compound & space group & case & functional & remark & surface formation energy [J/m²] \\
\hline
RhPtPb4 & Cmme & (110) surface, 10.1 Å film & DFT-PBE & - & 0.5 \\
AlN (aluminum nitride) & - & (11-20)-oriented surface, t_film = 4.7 Å & DFT-PBEsol & doubtful: it includes the strain energy of another functional's geometry & 2.5 \\
In2PSb & P3m1 & (11-20) surface, 6.6 Å film & PET-MAD-S 1.6 (machine-learned potential) & - & 0.5 \\
ordered In0.5Ga0.5N(010) & Cm, no. 8 & t_film = 6.7 Å & r²SCAN+D3(BJ)-ATM & doubtful: it includes the strain energy of another functional's geometry & 1.7 \\
NbAs (niobium arsenide) & I41md, no. 109 & (110)-oriented surface, t_film = 6.1 Å & PET-OMAD-S+D3(BJ) (machine-learned potential) & - & 2.8 \\
NbMoN2(11-20) & P63/mmc, no. 194 & t_film = 7.3 Å & DFT-PBE & - & 2.6 \\
Ge2BiSbTe5(010) & Cm, no. 8 & t_film = 9.1 Å & DFT-PBEsol & - & 0.3 \\
AlGa2P3(100) & Cmc21, no. 36 & t_film = 5.8 Å & DFT-PBE & - & 0.7 \\